Crystal	Symmetry	System	Theory	Result
Al5Co2	P6_3/mmc	Cu_{Co} (6-fold site), on 1 of 8 sublattice sites	r2SCAN	lattice constant a 7.664 Å; lattice constant c 7.484 Å; mean dopant–neighbour distance over the 6 closest atoms 2.374 Å; atomic volume change ΔΩ/Ω_0 0.853 %
Nb6Mg3O11	P-3m1	Ge_{Mg} (6-fold site), on 1 of 6 sublattice sites	r2SCAN	lattice constant a 6.040 Å; lattice constant c 7.593 Å; mean dopant–neighbour distance over the 6 closest atoms 2.202 Å; atomic volume change ΔΩ/Ω_0 1.405 %
ZnNi3Si2	P6/mmm	-	r2SCAN	lattice constant a 4.912 Å; lattice constant c 3.692 Å
In4Sb3Se	I-42m	-	r2SCAN	lattice constant a 6.568 Å; lattice constant c 13.01 Å
In5Ga3Te4Se4	P3m1	P substituting for Se (site 2 of 4), 1 in 12	r2SCAN+D3(BJ)	lattice constant a 4.072 Å; lattice constant c 33.90 Å; mean dopant–neighbour distance over the 3 closest atoms 2.401 Å; atomic volume change ΔΩ/Ω_0 -0.839 %
Ca2PtAu	P4/mmm	In substituting for Au, 1 in 8	r2SCAN	lattice constant a 3.547 Å; lattice constant c 7.123 Å; mean dopant–neighbour distance over the 8 closest atoms 3.197 Å; atomic volume change ΔΩ/Ω_0 1.255 %
BS2	P2_1/c	-	r2SCAN+D3(BJ)	lattice constant a 6.814 Å; b-axis lattice constant 10.54 Å; lattice constant c 7.712 Å
Ge3Se2Te	P2_1/m	S_{Te}, on 1 of 8 sublattice sites	PBEsol	lattice constant a 6.740 Å; b-axis lattice constant 3.938 Å; lattice constant c 10.91 Å; mean dopant–neighbour distance over the 6 closest atoms 2.901 Å; atomic volume change ΔΩ/Ω_0 -0.640 %
stannite SnHgCu2S4	-	Mg_{Hg}, on 1 of 4 sublattice sites	r2SCAN	lattice constant a 5.572 Å; lattice constant c 10.90 Å; mean dopant–neighbour distance over the 4 closest atoms 2.468 Å; atomic volume change ΔΩ/Ω_0 -0.855 %
Ni2Pd3	C2/c	-	r2SCAN	lattice constant a 4.658 Å; b-axis lattice constant 13.20 Å; lattice constant c 4.663 Å; mass density 10.78 g/cm³; mean nearest-neighbour distance 2.581 Å; conventional unit cell angle β 110.2 degrees
InAgAuY	F-43m	-	r2SCAN	lattice constant a 6.943 Å; mass density 10.09 g/cm³; mean nearest-neighbour distance 3.006 Å; closest atom–atom distance 3.006 Å
InTi2N MAX phase	-	Ru_{Ti}, on 1 of 16 sublattice sites	PBEsol	lattice constant a 3.047 Å; lattice constant c 13.88 Å; mean dopant–neighbour distance over the 3 closest atoms 2.201 Å; atomic volume change ΔΩ/Ω_0 -0.417 %
FePtO2	-	(11-20)-cut slab, approximately 8 Å thick, indexed in the unit cell of the ordered structure	PBEsol	lattice constant a 4.805 Å; b-axis lattice constant 6.264 Å; mean nearest-neighbour distance 1.911 Å; thickness t measured between outermost atomic centres 7.029 Å
Cu2Ni3	R-3m	-	PBEsol	lattice constant a 2.471 Å; lattice constant c 30.39 Å; mass density 9.399 g/cm³; mean nearest-neighbour distance 2.453 Å; closest atom–atom distance 2.442 Å
ordered In0.2Ga0.4Al0.4P	I-4m2	Sn_{Ga}, on 1 of 6 sublattice sites	r2SCAN	lattice constant a 3.954 Å; lattice constant c 27.92 Å; mean dopant–neighbour distance over the 4 closest atoms 2.562 Å; atomic volume change ΔΩ/Ω_0 1.977 %
Co3ZrSi2	P6/mmm	Ga_{Si}, on 1 of 12 sublattice sites	r2SCAN	lattice constant a 4.975 Å; lattice constant c 3.543 Å; mean dopant–neighbour distance over the 6 closest atoms 2.339 Å; atomic volume change ΔΩ/Ω_0 0.682 %